Calculated properties

NaYSeTe in R3m, no. 160 by vdW-DF-C09 -> hole effective mass (harmonic mean over directions) 0.374 mₑ, Voigt–Reuss–Hill shear modulus 26.65 GPa, Young's modulus (Voigt–Reuss–Hill average) 65.81 GPa, elastic tensor component C$_{11}$ 86.62 GPa, elastic tensor component C$_{12}$ 23.10 GPa
Cs$_2$PbBrI$_3$ in Immm, no. 71 by DFT (PBEsol) -> hole effective mass (harmonic mean over directions) 0.258 mₑ
Be2Zn2Se3S in Cm by DFT (PBEsol) -> hole effective mass (harmonic mean over directions) 0.364 mₑ, Voigt–Reuss–Hill shear modulus 40.63 GPa, Young's modulus (Voigt–Reuss–Hill average) 103.2 GPa, highest phonon frequency at q = 0 for the cell used in the calculation 529.9 cm⁻¹, alloy formation enthalpy from the Cm parent compounds BeZnSe$_2$ and BeZnS$_2$ 12.88 meV atom⁻¹, Poisson's ratio (Voigt–Reuss–Hill average) 0.270
FrCs2ScF6 in I4/m by DFT (PBEsol) (remark: doubtful) -> hole effective mass (harmonic mean over directions) 4.394 mₑ
MgSb2O6 in P-31m by DFT (r2SCAN) (remark: doubtful) -> hole effective mass (harmonic mean over directions) 3.088 mₑ
In7As2P5 in R3m by DFT (r2SCAN) -> hole effective mass (harmonic mean over directions) 0.138 mₑ
MgHgS$_2$ in Pmc2$_1$, no. 26 by DFT (PBEsol) -> hole effective mass (harmonic mean over directions) 0.466 mₑ, Voigt–Reuss–Hill shear modulus 16.35 GPa, Young's modulus (Voigt–Reuss–Hill average) 44.87 GPa, ΔE (vs. P$\bar{4}$m2 phase) -0.84 meV atom⁻¹, Poisson's ratio (Voigt–Reuss–Hill average) 0.372
Au2ZnGeS4 in I-4 by DFT (r2SCAN) -> hole effective mass (harmonic mean over directions) 0.194 mₑ, highest phonon frequency at q = 0 for the cell used in the calculation 355.8 cm⁻¹
Al3PAs2 in Imm2 by MVS -> hole effective mass (harmonic mean over directions) 0.340 mₑ
MgCd$_2$ZnTe$_4$ in Pmm2, no. 25 by DFT (PBEsol) -> hole effective mass (harmonic mean over directions) 0.222 mₑ, Voigt–Reuss–Hill shear modulus 15.11 GPa, Young's modulus (Voigt–Reuss–Hill average) 40.46 GPa, highest phonon frequency at q = 0 for the cell used in the calculation 250.0 cm⁻¹, alloy formation enthalpy from the Pmm2 parent compounds Cd$_3$ZnTe$_4$ and Mg$_3$ZnTe$_4$ 0.300 meV atom⁻¹, Poisson's ratio (Voigt–Reuss–Hill average) 0.338
Al$_3$GaS$_2$Te$_4$ in P1, no. 1 by optB88-vdW -> hole effective mass (harmonic mean over directions) 0.531 mₑ
Na$_2$KPS$_4$ in I$\bar{4}$2m, no. 121 by SG4 -> hole effective mass (harmonic mean over directions) 1.558 mₑ, elastic tensor component C$_{11}$ 50.48 GPa, elastic tensor component C$_{12}$ 13.98 GPa, elastic tensor component C$_{13}$ 14.52 GPa, elastic tensor component C$_{33}$ 27.61 GPa
SrCoO$_6$I in P312, no. 149 by r2SCAN+rVV10 (remark: doubtful) -> hole effective mass (harmonic mean over directions) 6.530 mₑ
Na$_2$MoOF$_5$ in I4mm, no. 107 by BEEF-vdW -> hole effective mass (harmonic mean over directions) 6.357 mₑ, largest on-site spin moment 0.882 Bohr magnetons
NbIrPb in F-43m by v2-sregTM (remark: doubtful) -> hole effective mass (harmonic mean over directions) 0.721 mₑ
Li4SrSb2 in R-3m by SCAN+rVV10 -> hole effective mass (harmonic mean over directions) 0.317 mₑ
Li$_2$InAlSe$_4$ in I$\bar{4}$, no. 82 by DFT (r2SCAN) -> hole effective mass (harmonic mean over directions) 0.658 mₑ
half-Heusler ZrIrSb by DFT (PBEsol) -> hole effective mass (harmonic mean over directions) 0.361 mₑ, Voigt–Reuss–Hill shear modulus 74.50 GPa, Young's modulus (Voigt–Reuss–Hill average) 194.2 GPa, elastic tensor component C$_{11}$ 257.9 GPa, elastic tensor component C$_{12}$ 118.3 GPa
CsLi$_2$As in Pmmn, no. 59 by DFT (r2SCAN) (remark: doubtful) -> hole effective mass (harmonic mean over directions) 0.477 mₑ
RbTl2InBr4 in P2/m by DFT (r2SCAN) (remark: doubtful) -> hole effective mass (harmonic mean over directions) 0.402 mₑ
CsIF2 in P63/mmc by DFT (PBEsol) -> hole effective mass (harmonic mean over directions) 1.916 mₑ, elastic tensor component C$_{11}$ 17.99 GPa, elastic tensor component C$_{12}$ 10.20 GPa, elastic tensor component C$_{13}$ 10.42 GPa, elastic tensor component C$_{33}$ 15.73 GPa
Mg$_2$ZnCd$_2$O$_5$ in Imm2, no. 44 by DFT-LDA -> hole effective mass (harmonic mean over directions) 1.134 mₑ, alloy formation enthalpy from the Imm2 parent compounds Mg$_2$Zn$_3$O$_5$ and Mg$_2$Cd$_3$O$_5$ 0.128 meV atom⁻¹
HfSnPt$_2$Se$_8$ in P2/m, no. 10 by TASK -> hole effective mass (harmonic mean over directions) 0.559 mₑ
Ca2FeH6 in Fm-3m by DFT (PBEsol) (remark: doubtful) -> hole effective mass (harmonic mean over directions) 9.177 mₑ
KLuTe$_2$ in R$\bar{3}$m, no. 166 by DFT (PBEsol) -> hole effective mass (harmonic mean over directions) 0.283 mₑ, Voigt–Reuss–Hill shear modulus 19.51 GPa, Young's modulus (Voigt–Reuss–Hill average) 48.41 GPa, elastic tensor component C$_{11}$ 61.61 GPa, elastic tensor component C$_{12}$ 16.08 GPa
GdSbO4 in P2/c by optB86b-vdW+U (remark: doubtful) -> hole effective mass (harmonic mean over directions) 2.874 mₑ
KNaSbH in P3m1 by DFT-LDA -> hole effective mass (harmonic mean over directions) 0.645 mₑ
YTeBr in Pmmn by SOGGA11 (remark: doubtful) -> hole effective mass (harmonic mean over directions) 0.506 mₑ
YMoN$_3$ in Pmc2$_1$, no. 26 by r2SCAN+SOC -> hole effective mass (harmonic mean over directions) 1.140 mₑ
InAl$_2$Sb$_3$ in Imm2, no. 44 by GLLB-SC -> hole effective mass (harmonic mean over directions) 0.170 mₑ
K$_2$ScSbTeS$_3$ in Pm, no. 6 by DFT (PBEsol) (remark: doubtful) -> hole effective mass (harmonic mean over directions) 0.416 mₑ
Cu$_2$MgSiSeSTe$_2$ in Cm, no. 8 by DFT (PBEsol) (remark: doubtful) -> hole effective mass (harmonic mean over directions) 0.328 mₑ